[PBE0-D3(BJ)//ωB97X-D3(BJ)] ligand redistribution SiHCl3(g) + AlI3(g) → SiHCl2I(g) + AlClI2(g) (remark: not checked against measurements): activation enthalpy at 298 K (from separated reactants, singlet path) = 43.5 kJ/mol
[B2GP-PLYP-D3(BJ)//ωB97X-D3(BJ)] gas-phase electron-impact dissociative ionization Rh(C2H4)(CO) + e⁻ → C2H4⁺ + Rh(CO) + 2e⁻ (remark: not checked against measurements): thermochemical threshold energy at 0 K = 11.67 eV
[r2SCAN meta-GGA] monoclinic (P21/c) HfO2 with Ca on 3.12% of the cation sites and compensating vacancies on 1.56% of the O sites, clamped to the polar phase's (111) plane at -2% biaxial strain, in its own lowest orientation, one quasi-random Hf31CaO63 cell (remark: not checked against measurements; the monoclinic phase is strongly distorted): energy relative to the polar Pca21 film = -0.2 meV per formula unit
[HSE06 hybrid DFT] nitrogen vacancy (V_N) in the vicinity of the Si4O5N2/Si(001) interface, 0.6 Å into the Si from interface 1, at a site bonded to 3 Si (remark: one site in one model; the carrier is trapped on other atoms nearby; this method missed its lab check): effective correlation energy U (charge 0) = 0.37 eV
[r2SCAN+rVV10] t-HfO2 (100) slab in vacuum (P42/nmc, 3 cation layers), indexed on a 3.6 × 3.6 × 5.2 Å cell, bare (remark: not checked against measurements; the film left that phase as it relaxed, and what it became depends on the search): excess stress per face along the cell's 5.16 Å edge (positive if tensile) = 0.48 N/m, excess stress per face perpendicular to the cell's 5.16 Å edge (positive if tensile) = 3.94 N/m, magnitude of the shear excess stress per face along the cell's 5.16 Å edge = 0.02 N/m
[r2SCAN ΔSCF on r2SCAN+rVV10 geometries] dimerized (100) face of Si0.5Ge0.5, each dimer carrying OH on its silicon atom and H on its germanium atom, with the OH groups zigzagging from side to side along the row, Cl atom (in Cl3Hf; bonded to Hf; accepting an H bond from O; one of 3 alike) of the adsorbed product of the step O-H* + HfCl4 → O-HfCl3* + HCl, coverage 0.82 per nm² (remark: its lab check passed, but had no case like this; one random arrangement of the alloy; the product may have lower forms): core-level Cl 2p3/2 binding energy (from the vacuum level of the adsorbate-free surface, calibrated to one measured line) = 204.45 eV
[r2SCAN+rVV10] polar orthorhombic (Pca21) HfO2 with Ce on 6.25% of the cation sites, with the dopants filling adjacent cation planes in turn, normal to the polar phase's c axis, stress-free, Hf30Ce2O64 cell: effective coordination number of Ce = 6.7, mean bond length of Ce = 2.256 Å, effective coordination number of Hf = 6.8, mean bond length of Hf = 2.134 Å, effective coordination number of O = 3.4, mean bond length of O = 2.138 Å
[r2SCAN+rVV10//rev-vdW-DF2] decomposition of adsorbed Ir(CH2CHCH2)(CO)3 to adsorbed Ir(CO)3 and adsorbed CH2CHCH2 on the Ir(211) surface (remark: the same calculation in rev-vdW-DF2 missed its lab check; it probably has a faster way to split): activation barrier from the adsorbed reactant = 0.33 eV, energy of the transition state relative to the gas-phase reactant = -4.39 eV
[r2SCAN ΔSCF on r2SCAN+rVV10 geometries] fluorinated wurtzite ZnO(0001), with 5.6 bridging F per nm², surface Zn atom (bonded to 3 O and F; 1.3 Å below the surface's top heavy atom; one of 6 alike) (remark: its lab check passed, but had no case like this; the slab has an unscreened polarization field): final-state (screening) part of the Zn 2p3/2 shift (relative to the substrate's own line) = 0.30 eV
[r2SCAN meta-GGA] amorphous In-Ga-Zn oxide (In:Ga:Zn = 2:1:1), Ga atom (bonded to 4 O; 3.45 Å from the defect) at interstitial H (charge -1; as a hydroxyl; nearest metals In at 2.8 Å, In at 2.8 Å, In at 2.9 Å, In at 3.0 Å and In at 3.1 Å) (remark: such values missed their lab check; a learned potential made the glass; it may ionize in a larger cell; metals trap two of the electrons, and in HSE06 such forms are almost never as stable as charge +1; includes a lasting rearrangement of the glass): quadrupole coupling C_Q of ⁷¹Ga = 25.3 MHz, field-gradient asymmetry η = 0.34
[r2SCAN+rVV10] (2×1)-reconstructed Si(100) surface with each dimer atom capped by one F, Mo atom (bonded to 2 O and 2 Cl) of intact adsorbed MoO2Cl2, coverage 0.85 per nm² (remark: a bond of the surface opens): shortest bond length Mo-O = 1.66 Å, longest bond length Mo-O = 1.96 Å, shortest bond length Mo-Cl = 2.25 Å, longest bond length Mo-Cl = 2.26 Å, height above the adsorbate-free surface's top heavy atom = 0.9 Å
[PBEsol ΔSCF on r2SCAN+rVV10 geometries] bare NiSi(010), in the setting Pnma, whose b is the shortest axis, Cl atom (bonded to Ta; Cl-Ta 2.35 Å) of intact adsorbed TaCl5, coverage 0.89 per nm² (remark: not checked against measurements; the thin slab distorts; the surface is metastable, as it has a lower form; at best metastable, as a reacted form is lower; a charge-transfer final state, so the main line may lie higher): core-level Cl 2p3/2 binding-energy shift (relative to Cl bonded to Ta in gaseous TaCl5, 2.27 Å from its heavy neighbour, after adding the adsorbate-free surface's work function) = -3.32 eV
[PBE0-D3(BJ)] gaseous AlCl3(C2H4): Al-Cl distance (centre to ligand) = 2.100 Å, Al-C distance (centre to ligand) = 2.508 Å, intrinsic atomic orbital charge on the central Al = 0.99 e, Bader charge on the central Al = 2.41 e
[HSE06-D3//r2SCAN+rVV10] SiCl4 on 4H-SiC(000-1) terminated by one H atom per surface C atom, coverage 1.02 per nm², intact (remark: not checked against measurements): adsorption energy (negative if bound) = -0.51 eV
[harmonic transition-state theory on r2SCAN+rVV10//rev-vdW-DF2] the reaction Me-amd* → CH3NC(CH3)NCH2* + H* on Al-terminated RuAl(100), Me-amd: N,N'-dimethylacetamidinate (remark: the same calculation in rev-vdW-DF2 missed its lab check on barriers): log10 of the forward rate constant in s⁻¹ (200 °C) = -3.6, log10 of the forward rate constant in s⁻¹ (300 °C) = -0.9, log10 of the forward rate constant in s⁻¹ (400 °C) = 1.1, log10 of the backward rate constant in s⁻¹ (300 °C, per site at unit coverages) = 4.6
[RPBE//rev-vdW-DF2] surface reaction AlHCl_ads → AlCl_ads + H_ads on single-crystal Ni(111) (remark: this method puts whole depositions too far uphill): reaction energy (each species adsorbed separately) = -1.00 eV
[a collision-limit estimate on PBE0-D3(BJ)] gas-phase reaction Hf(NHEt)(NMe2)3 → Hf(NMe2)3 + NHEt (remark: not checked against measurements): log10 of an upper bound on the high-pressure rate constant in s⁻¹ (200 °C) = -24.8, log10 of an upper bound on the high-pressure rate constant in s⁻¹ (300 °C) = -17.1, log10 of an upper bound on the high-pressure rate constant in s⁻¹ (400 °C) = -11.6
[r2SCAN meta-GGA] missing O atom near the interface of amorphous HfO2 with amorphous InGaZn4O7, 2.0 Å into the amorphous InGaZn4O7 from interface 2, at a site bonded to 1 Ga + 1 In + 2 Zn (remark: one site in one model; the defect moves or rebonds away from this site; includes a wider rearrangement of the stack; not converged with the cell's size; a lower structure may be missing; the same calculation in HSE06 missed its lab check): effective correlation energy U (charge +1) = -1.59 eV
[RPBE ΔSCF on r2SCAN+rVV10 geometries] bare Cu(111), Br atom (bonded to 3 Cu of the surface) of reacted BrF3 (split into Br (on Cu) and 3 × F (on Cu)), coverage 1.14 per nm² (remark: its lab check passed, but had no case like this; other products may be lower): core-level Br 3d5/2 binding energy (from the Fermi level, calibrated to one measured line) = 68.78 eV
[r2SCAN+rVV10] Ru(0001) with 1.0×10¹⁴ cm⁻² O adsorbed on the terrace, etch step *RuO3 + *O → RuO4(g) (the Ru is an adatom, and takes O from the terrace), 1.01 nm² cell: zero-point correction to the reaction energy (to the separated products) = 0.00 eV
[optB88-vdW//r2SCAN+rVV10] pristine W(110), reaction Ru(dmpd)2 → C14H21Ru* + H* (by C-H scission; Ru(dmpd)2 = bis(2,4-dimethylpentadienyl)ruthenium), 1.13 nm² cell (remark: r2SCAN+rVV10 missed its lab check on barriers; crowded by its periodic images; the adsorbed molecule has a nearly broken bond): activation barrier (from the adsorbed state) = 0.50 eV
[B2GP-PLYP-D3(BJ)//ωB97X-D3(BJ)] gaseous GeCl3(OtBu), name: (tert-butoxy)trichlorogermane (remark: not checked against measurements; the ion is at best metastable): adiabatic ionization energy = 9.69 eV
[r2SCAN with half a core hole] InGaZnO4 in a low-density amorphous state at 5.53 g/cm³, O atom (neighbours Zn at 1.82 Å (which has 3 O), Zn at 1.90 Å (4 O), In at 2.14 Å (5 O)), defect-free, quenched sample 2, 1 eV broadening, energy scale calibrated to ZnO's measured peak (remark: such values missed their lab check; a learned potential made the glass): onset of the O K-edge absorption (where the cross-section reaches 0.25 Mb) = 531.56 eV, centroid of the O K-edge absorption (over 528 to 548 eV) = 538.85 eV, peak energy of the O K-edge absorption (1st of 3 peaks) = 533.5 eV, peak energy of the O K-edge absorption (2nd of 3 peaks) = 536.5 eV, peak energy of the O K-edge absorption (3rd of 3 peaks) = 543.6 eV
[HSE06 hybrid DFT] inverse spinel Zn2SnO4 (P4122), Cl_i (remark: a lower state may be missing; the host's gap may be too narrow; this method missed its lab check): transition level above valence band (+1/-1) = 2.81 eV, transition level below conduction band (+1/-1) = 0.52 eV
[r2SCAN-D4//ωB97X-D3(BJ)] gas-phase dissociative ionization e⁻ + InEt2(hmds) → InEt2⁺ + hmds + 2 e⁻, hmds: bis(trimethylsilyl)amido (remark: not checked against measurements): thermochemical threshold energy at 0 K = 9.10 eV
[scalar-relativistic PBE0] isolated neutral Mg–La atom pair, lowest electronic state found, relative to the separate atoms (remark: not checked against measurements): interaction energy (2 Å apart) = 4.412 eV, interaction energy (2.2 Å apart) = 2.118 eV, interaction energy (2.4 Å apart) = 0.786 eV, interaction energy (2.6 Å apart) = 0.065 eV, interaction energy (2.8 Å apart) = -0.301 eV
[r2SCAN + Boltzmann transport with electron-phonon scattering] cubic Li2MgTl (Fm-3m) (remark: this method missed its lab check): phonon-limited resistivity at 295 K = 10.9 μΩ cm, electron mean free path at 295 K, as ρλ over the phonon-limited resistivity = 10.6 nm
[B3LYP-D4/C-PCM] aqueous cleavage of the Si-O bond of Si(OSiH3)(OH)2-OSiH3 (a cluster model of SiO2) by water (helped by NH4⁺), 3 further explicit waters, etchant at 1 mol/L, associative path (remark: this method missed its lab check): Gibbs energy rise at 25 °C (between the two points that set ωB97M-V's barrier) = 103.0 kJ/mol
[r2SCAN+rVV10] Ga-substituted m-phase Hf0.5Zr0.5O2 (P21/c) with a Ga cation fraction of 12.5% and a compensating O-vacancy fraction of 3.12%, clamped to the polar phase's (001) plane at +2% biaxial strain, in its own lowest orientation, one quasi-random Hf14Zr14Ga4O62 cell: density = 7.601 g/cm³, effective polar phonon frequency = 341 cm-1
[transition-state theory on r2SCAN+rVV10] H-covered Si0.75Ge0.25(001)-(2×1) under −1.0% epitaxial strain, commensurate with Si, reaction Si3H8(g) + H* → SiH3* + Si2H6(g) (exchange with a surface group; the molecule's Si atom gives one of its own H atoms to the leaving group, and takes the surface's) at a surface Si atom, 2.36 nm² cell (remark: not checked against measurements; one random arrangement of the alloy): log10 of the rate constant of crossing the barrier in s⁻¹ (from the adsorbed state, 800 °C) = 4.2, log10 of the rate constant of crossing the barrier in s⁻¹ (from the adsorbed state, 1000 °C) = 5.6
[RPBE] a single Rh adatom on Rh(111) with Ni in a quarter of its top layer (remark: the same calculation in r2SCAN+rVV10 missed its lab check on metal adatoms; the program warned about an electronic state; functionals disagree on its spin; the added element's arrangement is assumed): adsorption energy from the free atom (negative if bound) = -3.709 eV
[DD-RSH-CAM] alpha-quartz SiO2 (P3221), Ba_Si (remark: this charge state isn't settled): distance from the Ba atom to its nearest neighbour, O (charge +4) = 2.56 Å, displacement of the Ba atom from the lattice site (charge +4) = 2.21 Å, distance from the Ba atom to its nearest neighbour, O (charge +3) = 2.59 Å, displacement of the Ba atom from the lattice site (charge +3) = 1.72 Å, distance from the Ba atom to its nearest neighbour, O (charge +2) = 2.55 Å, displacement of the Ba atom from the lattice site (charge +2) = 1.63 Å